With PBEsol+DMFT, we obtain for Zr₂VMnGe₂ in No. 115 a max. long-lived d moment (PM state) of 1.423 μ_B, an instantaneous d-shell moment (maximum over sites) of 2.398 μ_B and a mass enhancement m*/m of 2.306.
Calculations on CoPd3 in R-3m with PBEsol+DMFT yield a max. long-lived d moment (PM state) of 1.840 μ_B, an instantaneous d-shell moment (maximum over sites) of 2.039 μ_B and a mass enhancement m*/m of 3.283.
Calculations on CrAl3 in I4/mmm (+2% uniaxial strain along [001], other dimensions held) with PBEsol+DMFT (remark: not the ground state) yield a max. long-lived d moment (PM state) of 2.096 μ_B and an instantaneous d-shell moment (maximum over sites) of 2.731 μ_B.
Calculations on Ti₂Fe in No. 139 with PBEsol+DMFT yield a max. long-lived d moment (PM state) of 0.230 μ_B, an instantaneous d-shell moment (maximum over sites) of 1.676 μ_B and a mass enhancement m*/m of 1.256.
With PBEsol+DMFT, we obtain for Sc₄CoCu₂Ga in No. 166 ((101̄0) plane strained biaxially by -2.4%) a max. long-lived d moment (PM state) of 0.102 μ_B, an instantaneous d-shell moment (maximum over sites) of 1.419 μ_B and a mass enhancement m*/m of 1.043.
With PBEsol+DMFT, we obtain for MnPt₄Li₃ in No. 47 a max. long-lived d moment (PM state) of 3.956 μ_B and an instantaneous d-shell moment (maximum over sites) of 4.054 μ_B.
Calculations on Cr₃NbHf₂N₆ in No. 156 (under 5 GPa) with PBEsol+DMFT yield a max. long-lived d moment (PM state) of 2.405 μ_B and an instantaneous d-shell moment (maximum over sites) of 2.750 μ_B.
With PBEsol+DMFT, we obtain for Mo₂IrCo₅ in No. 38 a max. long-lived d moment (PM state) of 0.368 μ_B, an instantaneous d-shell moment (maximum over sites) of 1.772 μ_B and a mass enhancement m*/m of 1.557.